Within DFT-PBE, silver replacing silicon in Ge1 O4 Si1 [C2221] (1 in 4) is found to have a net spin moment of the cell of 1 μB and a largest spin moment on one atom of 0.246 μB.

A neutral manganese vacancy defect in mercury manganese oxide HgMnO3 [Pm-3m] (40-atom cell) was studied in DFT-HSE06, where its net spin moment of the cell equals 19.72 μB and its largest spin moment on one atom equals 2.512 μB.